{"formula": "gas-phase dissociative electron attachment e⁻ + SiH(NMe2)2 → Si(NMe2)2 + H⁻", "xc": "r2SCAN-D4//ωB97X-D3(BJ)", "remark": "not checked against measurements", "thermochemical threshold Eth(0 K) [eV]": 1.37}
{"formula": "gas-phase dissociative ionization e⁻ + Ni(CO)3(NMe3) → Ni(CO)2(NMe3) + CO⁺ + 2 e⁻", "xc": "r2SCAN-D4//ωB97X-D3(BJ)", "remark": "not checked against measurements", "thermochemical threshold Eth(0 K) [eV]": 15.25}
{"formula": "gas-phase dissociative electron attachment e⁻ + ZrCpBr → ZrBr⁻ + Cp", "xc": "B2GP-PLYP-D3(BJ)//ωB97X-D3(BJ)", "remark": "not checked against measurements; spin-contaminated", "thermochemical threshold Eth(0 K) [eV]": 4.09}
{"formula": "dissociative ionization of gaseous Pt(O2CH)2 by electron impact to give Pt(O2CH), rearranged O2CH⁺ and 2 outgoing electrons", "xc": "B2GP-PLYP-D3(BJ)//ωB97X-D3(BJ)", "remark": "not checked against measurements", "thermochemical threshold Eth(0 K) [eV]": 12.20}
{"formula": "gas-phase electron-impact dissociative ionization ReBr5 + e⁻ → Br⁺ + ReBr4 + 2e⁻", "xc": "B2GP-PLYP-D3(BJ)//ωB97X-D3(BJ)", "remark": "not checked against measurements", "thermochemical threshold Eth(0 K) [eV]": 13.98}
{"formula": "OH⁻ formation from gaseous FeO(OH)2 by electron-induced ion-pair dissociation, leaving FeO(OH)⁺", "xc": "CCSD(T)//ωB97X-D3(BJ)", "remark": "not checked against measurements; some of this molecule's thresholds have a large triples correction; spin-contaminated", "thermochemical threshold Eth(0 K) [eV]": 10.85}
{"formula": "gas-phase dissociative electron attachment e⁻ + Zr(NH2)(NMe2)2 → Zr(NH2)(NMe2)⁻ + NMe2", "xc": "r2SCAN-D4//ωB97X-D3(BJ)", "remark": "not checked against measurements", "thermochemical threshold Eth(0 K) [eV]": 3.45}
{"formula": "gas-phase reaction e + P(CF3)2 → CF3⁺ + P(CF3) + 2e", "xc": "PBE0-D3(BJ)//ωB97X-D3(BJ)", "remark": "not checked against measurements", "thermochemical threshold Eth(0 K) [eV]": 11.75}
{"formula": "the gas-phase dissociative electron attachment e⁻ + Al(acac)2 → Al(acac) + acac⁻", "case": "acac: acetylacetonato", "xc": "B2GP-PLYP-D3(BJ)//ωB97X-D3(BJ)", "remark": "not checked against measurements", "thermochemical threshold Eth(0 K) [eV]": 1.99}
{"formula": "reaction Au(PF3)(g) + e⁻ → Au⁺(g) + PF3(g) + 2e⁻", "xc": "ωB97M-V//ωB97X-D3(BJ)", "remark": "not checked against measurements; unsure, as CCSD(T) disagrees", "thermochemical threshold Eth(0 K) [eV]": 9.53}
{"formula": "gas-phase dissociative electron attachment e⁻ + AlH2Ph → AlH2 + Ph⁻", "xc": "B2GP-PLYP-D3(BJ)//ωB97X-D3(BJ)", "remark": "not checked against measurements", "thermochemical threshold Eth(0 K) [eV]": 2.95}
{"formula": "Al(NH2) + F⁻ channel of DEA to gaseous AlF(NH2)", "xc": "CCSD(T)//ωB97X-D3(BJ)", "remark": "not checked against measurements", "thermochemical threshold Eth(0 K) [eV]": 1.58}
{"formula": "CBr2I + F⁻ channel of DEA to gaseous CFBr2I", "xc": "ωB97M-V//ωB97X-D3(BJ)", "remark": "not checked against measurements", "thermochemical threshold Eth(0 K) [eV]": 1.09}
{"formula": "gas-phase electron–CH2BrI collision process yielding the CH2I⁺ fragment ion, a neutral Br atom and 2 free electrons", "xc": "PBE0-D3(BJ)//ωB97X-D3(BJ)", "thermochemical threshold Eth(0 K) [eV]": 11.18}
{"formula": "gas-phase electron–SnFCl3 collision process yielding the SnFCl2⁺ fragment ion, a neutral Cl atom and 2 free electrons", "xc": "PBE0-D3(BJ)//ωB97X-D3(BJ)", "remark": "not checked against measurements", "thermochemical threshold Eth(0 K) [eV]": 12.56}
{"formula": "the gas-phase dissociative electron attachment e⁻ + Hmmp → CH3OCH2C(CH3)2 + OH⁻", "case": "parent molecule: 1-methoxy-2-methyl-2-propanol", "xc": "PBE0-D3(BJ)//ωB97X-D3(BJ)", "remark": "not checked against measurements", "thermochemical threshold Eth(0 K) [eV]": 2.34}